| compound | symmetry | case | theory | result |
|---|---|---|---|---|
| orthorhombic manganese selenate | Cmcm | O(1s) photoemission peak | HSE06 | binding energy from the valence band top 528.89 eV |
| orthorhombic In1 N4 P1 Zn2 | Pmn21 | In(3d) photoemission peak, reference: indium, in space group 139 | r²SCAN | binding energy from the valence band top 443.72 eV; binding energy shift -0.18 eV; initial state part of the shift -1.42 eV; screening part of the shift 1.24 eV |
| Ca4AsNTe | Cmcm | Te 3d5/2 core level | HSE06 | binding energy from the valence band top 569.83 eV |
| tetragonal ordered BaZr0.25Ti0.75O3 | I4mm | Ti(2p3/2) photoemission peak | HSE06 | binding energy from the valence band top 455.54 eV |
| monoclinic Al3 N4 Y1 | Cm | Y(3d) photoemission peak, reference: yttrium, in space group 194 | r²SCAN | binding energy from the valence band top 153.99 eV; binding energy shift -1.81 eV; initial state part of the shift -3.70 eV; screening part of the shift 1.89 eV |
| orthorhombic lead zirconium oxide | - | Pb(4f7/2) photoemission peak | HSE06 | binding energy from the valence band top 134.94 eV |
| α-Bi2O2(SeO3) | - | Se(3d) photoemission peak, reference: 2H-NbSe2, in space group 194 | r²SCAN | binding energy from the valence band top 56.66 eV; binding energy shift 3.56 eV; initial state part of the shift 2.07 eV; screening part of the shift 1.48 eV |
| Zn3BeTe4 | P-43m | Be 1s core level | HSE06 | binding energy from the valence band top 112.43 eV |
| monoclinic Cd1 Cu2 S2 Se2 Si1 | C2 | Se(3d5/2) photoemission peak | HSE06 | binding energy from the valence band top 53.23 eV |
| orthorhombic iron(III) phosphate | Cmcm | P(2p) photoemission peak, reference: CoP, in space group 62 | r²SCAN | binding energy from the valence band top 130.91 eV; binding energy shift 1.41 eV; initial state part of the shift -0.78 eV; screening part of the shift 2.18 eV |
| ZnBe2S3 | Fdd2 | S 2p core level, reference: 2H-TaS2, in space group 194 | r²SCAN | binding energy from the valence band top 160.97 eV; binding energy shift 0.16 eV; initial state part of the shift -0.89 eV; screening part of the shift 1.05 eV |
| InGa7As8 | F-43m | As 3d5/2 core level | HSE06 | binding energy from the valence band top 40.03 eV |
| monoclinic Cu3 O16 P4 Sr3 | P21/c | Cu(2p3/2) photoemission peak | HSE06 | binding energy from the valence band top 929.00 eV |
| monoclinic indium germanate | - | O(1s) photoemission peak | HSE06 | binding energy from the valence band top 526.83 eV |
| orthorhombic magnesium orthovanadate | Cmce | O(1s) photoemission peak | HSE06 | binding energy from the valence band top 526.56 eV |
| monoclinic ditellurium pentoxide | P21 | O(1s) photoemission peak, reference: IrO2, in space group 136 | r²SCAN | binding energy from the valence band top 528.77 eV; binding energy shift -1.23 eV; initial state part of the shift -2.75 eV; screening part of the shift 1.52 eV |
| orthorhombic SiS2 | Ibam | Si 2p3/2 core level | HSE06 | binding energy from the valence band top 100.16 eV |
| orthorhombic B1 Ca1 O4 Y1 | Pnma | Y(3d5/2) photoemission peak | HSE06 | binding energy from the valence band top 152.98 eV |
| zircon-type LuVO4 | I41/amd | Lu 4d5/2 core level | HSE06 | binding energy from the valence band top 187.66 eV |
| ZrCuSiAs-type LaZnAsO | - | O(1s) photoemission peak | HSE06 | binding energy from the valence band top 528.37 eV |
| triclinic selenium disulfide | P1 | S(2p) photoemission peak, reference: 2H-TaS2, in space group 194 | r²SCAN | binding energy from the valence band top 162.50 eV; binding energy shift 1.69 eV; initial state part of the shift 1.03 eV; screening part of the shift 0.66 eV |
| monoclinic B1 Ga7 N8 | Cm | N(1s) photoemission peak | HSE06 | binding energy from the valence band top 394.79 eV |
| monoclinic ordered Sc0.25Al0.75N | Cm | N(1s) photoemission peak, reference: TiN, in space group 225 | r²SCAN | binding energy from the valence band top 394.47 eV; binding energy shift -2.70 eV; initial state part of the shift -3.96 eV; screening part of the shift 1.26 eV |
| CaAl2Si2-type BaMg2As2 | - | As(3d5/2) photoemission peak | HSE06 | binding energy from the valence band top 39.01 eV |
| orthorhombic Nb1 O5 V1 | Pnma | O(1s) photoemission peak, reference: IrO2, in space group 136 | r²SCAN | binding energy from the valence band top 527.87 eV; binding energy shift -2.13 eV; initial state part of the shift -3.19 eV; screening part of the shift 1.06 eV |
| Ga3AlP4 | I-42m | P 2p core level, reference: CoP, in space group 62 | r²SCAN | binding energy from the valence band top 127.75 eV; binding energy shift -1.75 eV; initial state part of the shift -2.31 eV; screening part of the shift 0.56 eV |
| cubic BaSnO3 | Pm-3m | Ba 3d5/2 core level | HSE06 | binding energy from the valence band top 772.87 eV |
| Zn(H2PO2)2 | Pmma | O 1s core level | HSE06 | binding energy from the valence band top 527.87 eV |
| orthorhombic Ba1 F4 O1 Ti1 | Pbcm | O(1s) photoemission peak | HSE06 | binding energy from the valence band top 526.13 eV |
| BaNb2O6 | Pbam | Nb 3d5/2 core level | HSE06 | binding energy from the valence band top 203.21 eV |
| triclinic Cr1 F2 Mg1 O8 P2 V1 | P-1 | F(1s) photoemission peak | r²SCAN+U | binding energy from the valence band top 685.02 eV |
| Sb2AsS2 | C2/m | Sb 3d core level, reference: antimony, in space group 166 | r²SCAN | binding energy from the valence band top 528.83 eV; binding energy shift 0.63 eV; initial state part of the shift 0.05 eV; screening part of the shift 0.58 eV |